First-principles data

added Zn atom in a-W2C, initial guess: largest voids, structure relaxed, mean across sites by r²SCAN (remark: this method missed its lab check; a learned potential made the glass; the glass settled further at some sites; some hops don't start from their lowest state; single hops understate the barrier to diffusion) → min Em (single hop) 2.23 eV, insertion energy at the transition state of the easiest hop, with respect to bulk Zn 3.38 eV
reaction Hf(NH3)CpCl* → Hf(NH2)CpCl* + H* on Hf/N-terminated HfN(100) by optB88-vdW//rev-vdW-DF2 (remark: this method puts whole depositions too far uphill) → reaction energy with each species adsorbed separately -1.81 eV
GaN(0001) with 0.75 ML OH and 0.25 ML H2O on the top-layer Ga atoms, band of the O-H stretch of OH bonded to Ga (2 modes per cell), supercell cross-section 1.0 nm² by r²SCAN+rVV10 (remark: the slab has an unscreened polarization field) → mean length of the bonds involved in the stretch 0.965 Å, Cartesian harmonic force constant k coupling the two atoms along their bond 48.4 eV/Å²
Ga-doped polar orthorhombic ZrO2 (Pca2₁) with Ga on 6.25% of cation sites and charge-compensating vacancies on 1.56% of O sites, ε = -3% (biaxial), (001) film, Zr30Ga2O63 SQS supercell, uniform P reversal along the tetragonal-mediated path by r²SCAN (remark: the same calculation in r2SCAN+rVV10 missed its lab check; real films switch at far lower fields) → intrinsic switching field from the maximum slope of the energy path, forward 9.8 MV/cm, intrinsic coercive field from the maximum slope of the switching path, backward 6.5 MV/cm